{"formula": "amorphous indium-gallium oxide (3:1 In:Ga)", "case": "O atom (neighbours In at 2.17 Å (which has 4 O), In at 2.20 Å (6 O), In at 2.21 Å (5 O), In at 2.42 Å (5 O); 2.63 Å from the defect) at an O vacancy (charge 0; the missing O was bonded to 3 In; nearest metals In at 1.8 Å, In at 2.2 Å, In at 2.3 Å, In at 2.8 Å and Ga at 3.8 Å)", "xc": "HSE06 ΔSCF on r2SCAN geometries", "remark": "not checked against measurements; a learned potential made the glass", "O 1s BE shift vs. mean O BE of the defect-free film [eV]": -0.05}
{"formula": "amorphous phase of In-Ga-Zn-O with 4:2:3 cation stoichiometry", "case": "O atom (neighbours Zn at 1.88 Å (which has 4 O), In at 2.12 Å (6 O), In at 2.17 Å (6 O), In at 2.60 Å (5 O); 2.65 Å from the defect) at interstitial H (charge -1; as H on metal; nearest metals In at 1.9 Å, In at 1.9 Å, Zn at 3.5 Å, Zn at 3.5 Å and In at 3.6 Å)", "xc": "LAK ΔSCF on r2SCAN geometries", "remark": "not checked against measurements; a learned potential made the glass; usually not the lowest form at this charge; includes a lasting rearrangement of the glass; without the cell's charged background, about 0.2 eV higher per unit of positive charge", "O 1s BE shift vs. mean O BE of the defect-free film [eV]": -0.72}
{"formula": "bilayer of a-ZrO2 on top of a-Al2O3", "case": "O atom (bonded to 1 H at 1.00 Å and 2 Al at 1.80 to 1.82 Å; bonded to the added H; 2.9 Å into the amorphous Al2O3 from the interface) at interstitial H (charge +1; 2.2 Å into the amorphous Al2O3 from the interface) in a stack", "xc": "r2SCAN ΔSCF on HSE06 geometries", "remark": "atoms' shifts narrowly missed their lab check; one small model of the interface; includes a wider rearrangement of the stack; includes this model's interface dipole", "O 1s binding energy shift relative to the average inside the defect-free amorphous ZrO2 [eV]": 2.74}
{"formula": "amorphous HfO2 surface at a coverage of 6.7 OH per nm²", "case": "O atom (in CO2; bonded to C, and to Hf of the surface) of reacted CO2 (turned into CHO3 (with OH from the slab, on Hf)), coverage 0.84 per nm²", "xc": "r2SCAN ΔSCF on r2SCAN+rVV10 geometries", "remark": "not checked against measurements; one small patch, and a learned potential made the glass; other products may be lower", "O 1s XPS chemical shift referenced to the O atom bonded to C in the free CO2 molecule [eV]": -5.18, "O 1s initial-state shift vs. C-bound O in CO2(g) [eV]": -2.65, "screening term in ΔEB(O 1s) relative to C-bound O in CO2(g) [eV]": -2.53}
{"formula": "non-crystalline InGaZnO4", "case": "O atom (of a hydroxyl; neighbours Zn at 2.00 Å (which has 4 O), Zn at 2.15 Å (4 O), In at 2.18 Å (6 O); H at 0.979 Å; 0.98 Å from the defect) at interstitial H (charge +1; as a hydroxyl; nearest metals Zn at 2.5 Å, Zn at 2.5 Å, In at 2.6 Å, Zn at 2.7 Å and Ga at 3.1 Å)", "xc": "r2SCAN ΔSCF", "remark": "a learned potential made the glass; includes a lasting rearrangement of the glass; without the cell's charged background, about 0.2 eV higher per unit of positive charge", "O 1s BE shift vs. mean O BE of the defect-free film [eV]": 1.68}
{"formula": "sapphire (aluminum(III) oxide)", "case": "C at the O position (C_O), charge -2, atom: O with 3 Al at 1.77 to 1.85 Å, 2.1 Å from the defect", "xc": "PBEsol ΔSCF on r2SCAN geometries", "remark": "such values missed their lab check", "O 1s XPS chemical shift relative to the defect-free host [eV]": -1.70}
{"formula": "bilayer of a-Al2O3 on top of a-InGa3Zn2O8", "case": "O atom (bonded to 2 Ga at 1.84 to 1.88 Å and 1 Zn at 1.98 Å; 3.9 Å into the amorphous InGa3Zn2O8 from the interface) in a stack", "xc": "HSE06 ΔSCF", "remark": "atoms' shifts narrowly missed their lab check; one small model of the interface", "EB − ⟨EB⟩ for O 1s (average taken inside the amorphous InGa3Zn2O8) [eV]": 0.05}
{"formula": "amorphous phase of In-Ga-Zn-O with 3:1:1 cation stoichiometry", "case": "O atom (neighbours In at 2.07 Å (which has 5 O), In at 2.18 Å (6 O), In at 2.25 Å (6 O)), defect-free, quenched sample 4", "xc": "LAK ΔSCF on r2SCAN geometries", "remark": "not checked against measurements; a learned potential made the glass", "O 1s BE shift vs. mean O BE of the defect-free film [eV]": -0.73}
{"formula": "amorphous Al2O3 on single-layer MoS2", "case": "O atom (bonded to 1 H at 0.96 Å and 2 Al at 1.82 to 1.88 Å; 0.5 Å from the defect's centre; 1.9 Å into the amorphous Al2O3 from the interface) at an O dangling bond (backed by two Al) with added H (charge 0; 1.7 Å into the amorphous Al2O3 from the interface) in a stack", "xc": "HSE06 ΔSCF on HSE06+D3(BJ) geometries", "remark": "atoms' shifts narrowly missed their lab check; one small model of the interface; includes a wider rearrangement of the stack", "O 1s binding energy shift relative to the average inside the defect-free amorphous Al2O3 [eV]": 1.74}
{"formula": "amorphous phase of In-Ga-Zn-O with 1:1:2 cation stoichiometry", "case": "O atom (neighbours Ga at 1.86 Å (which has 4 O), Zn at 1.91 Å (4 O), In at 2.13 Å (3 O); 3.41 Å from the defect) at an O vacancy (charge 0; the missing O was bonded to 1 In, 1 Ga and 2 Zn; nearest metals In at 1.5 Å, Zn at 2.2 Å, Zn at 2.3 Å, Ga at 2.7 Å and Zn at 3.5 Å)", "xc": "LAK ΔSCF on r2SCAN geometries", "remark": "not checked against measurements; a learned potential made the glass", "O 1s BE shift vs. mean O BE of the defect-free film [eV]": -0.48}
{"formula": "amorphous In-Zn oxide (In:Zn = 1:1)", "case": "O atom (of a hydroxyl; neighbours Zn at 2.02 Å (which has 4 O), In at 2.19 Å (6 O); H at 0.993 Å; 0.99 Å from the defect) at interstitial H (charge -1; as a hydroxyl; nearest metals Zn at 2.5 Å, Zn at 2.5 Å, Zn at 2.6 Å, In at 2.6 Å and In at 2.6 Å)", "xc": "LAK ΔSCF on r2SCAN geometries", "remark": "a learned potential made the glass; metals trap two of the electrons, and in HSE06 such forms are almost never as stable as charge +1; without the cell's charged background, about 0.2 eV higher per unit of positive charge", "O 1s BE shift vs. mean O BE of the defect-free film [eV]": 0.56}
{"formula": "alpha-quartz silicon(IV) oxide", "sg": "#154", "case": "vacancy-H pair (V_Si–H_i), charge -3, atom: O with 1 H at 1.06 Å and 1 Si at 1.58 Å, 1.1 Å from the defect", "xc": "r2SCAN ΔSCF", "remark": "such values missed their lab check; an unsure alignment", "O 1s XPS chemical shift relative to the defect-free host [eV]": -3.69, "initial-state term of ΔEB(O 1s) (defective minus perfect crystal) [eV]": -3.59}
{"formula": "amorphous In-Ga-Zn oxide (In:Ga:Zn = 2:1:1)", "case": "O atom (neighbours In at 2.06 Å (which has 5 O), In at 2.10 Å (5 O), In at 2.13 Å (6 O); 2.87 Å from the defect) at an O vacancy holding one H (charge -1; as H on metal; the missing O was bonded to 3 In and 1 Ga; nearest metals In at 1.8 Å, In at 2.4 Å, Ga at 2.6 Å, In at 3.5 Å and In at 3.6 Å)", "xc": "HSE06 ΔSCF on r2SCAN geometries", "remark": "not checked against measurements; a learned potential made the glass; it may ionize in a larger cell; metals trap two of the electrons, and in HSE06 such forms are almost never as stable as charge +1; includes a lasting rearrangement of the glass; without the cell's charged background, about 0.2 eV higher per unit of positive charge", "O 1s BE shift vs. mean O BE of the defect-free film [eV]": -0.50}
{"formula": "amorphous HfO2 film with W(110) top and bottom electrodes and 6.2 × 10¹⁴ cm⁻² of extra oxygen", "case": "O atom (bonded to 4 Hf at 2.09 to 2.26 Å; 3.6 Å into the amorphous HfO2 from the electrode's outer plane) in a stack", "xc": "r2SCAN ΔSCF", "remark": "atoms' shifts narrowly missed their lab check; one small model of the interface; the stack has a lower, rebuilt form; the shift's zero is unsure by a few tenths of an eV", "O 1s XPS chemical shift referenced to the average binding energy of amorphous HfO2 sites 3 to 5.5 Å from the metal [eV]": -0.04}
{"formula": "H/Si(100)-(2×1) (1 ML, one H per dimer atom)", "case": "O atom (in ClOS; bonded to S, and to Si of the surface) of reacted SOCl2 (split into ClOS (on Si) and Cl (on Si)), coverage 0.85 per nm²", "xc": "HSE06 ΔSCF on r2SCAN+rVV10 geometries", "remark": "not checked against measurements; other products may be lower", "O 1s XPS chemical shift referenced to the O atom bonded to S in the free SOCl2 molecule [eV]": -2.13}
{"formula": "monoclinic zirconium(IV) oxide", "sg": "#14", "case": "Ge at the Zr position (Ge_Zr), charge -2, atom: O with 1 Ge at 1.96 Å and 2 Zr at 2.03 to 2.13 Å, 2.0 Å from the defect", "xc": "r2SCAN ΔSCF", "remark": "such values missed their lab check", "ΔEB(O 1s) relative to the same site in the perfect lattice [eV]": -0.47, "O 1s core-level shift with respect to the site-averaged pristine bulk value [eV]": -0.69, "initial-state O 1s binding-energy shift with respect to the corresponding site in the pristine crystal [eV]": -0.37, "screening contribution to the O 1s binding-energy shift with respect to the corresponding site in the pristine crystal [eV]": -0.10}